First-principles data

compound; space group; method; depth of the other spin channel's band edge below the valence band maximum [eV]; E_CBM(opposite spin) − E_CBM [eV]
tetragonal Eu2SiO3Cl2; I4/m; r²SCAN; 4.68; 0.40
monoclinic MnP5O15; P2_1/m; r2SCAN+U+rVV10; 0.00; 0.41
monoclinic C4H6Cl2CuN2O2; Pc; r2SCAN+rVV10; 0.29; 1.09
monoclinic C10H8Cl2CuN2; C2/c; r2SCAN+rVV10; 0.29; 0.42
monoclinic MoP5O15; P2_1/m; r2SCAN+U+rVV10; 0.00; 1.51
orthorhombic Ba2La3Cu2CmO10; Amm2; r2SCAN+U; 0.19; 0.90
monoclinic Na2Sc2PaSe6; C2/m; r2SCAN+rVV10; 1.61; 0.09
cubic AlMo4S8; F-43m; r²SCAN; 0.09; 1.05
cubic Tl6MnNbS8; P-43m; r2SCAN+rVV10; 1.52; 0.75
tetragonal Cs3GdF6; I4/m; r²SCAN; 0.79; 0.05
triclinic Mo2O2(PO4)(P2O7); P-1; r2SCAN+U; 1.29; 0.02
monoclinic CaEu(CN2)Cl2; Cm; r²SCAN; 3.51; 0.31
monoclinic Na2Cl3F6; C2/c; r²SCAN; 0.05; 3.12
rhombohedral NaIn2UBr6; R3; r2SCAN+U; 1.47; 0.11
monoclinic KMo3O6(PO4)2; P2_1/m; r2SCAN+U; 1.14; 0.08
rhombohedral UH2Cl2; R-3m; r2SCAN+rVV10; 1.50; 0.89
LiCeIn2Cl6; C2/m; r2SCAN+U; 0.92; 0.38
VSBr; P21/m; r2SCAN+rVV10; 1.46; 0.30
triclinic Cs4Pu3Si4O17; P1; r2SCAN+U; 0.69; 0.71
orthorhombic Fr2Rh3S4; Fmmm; r2SCAN+rVV10; 0.74; 1.16
tetragonal Rb2CuFe(CN)6; I4/mmm; r²SCAN; 0.02; 3.06
trigonal K3GdNb2O8; P-3m1; r²SCAN; 0.00; 0.22
triclinic W2NCl8; P-1; r2SCAN+U+rVV10; 1.01; 0.45
Cs5CrCl8; Cmmm; r2SCAN+U+rVV10; 0.07; 1.43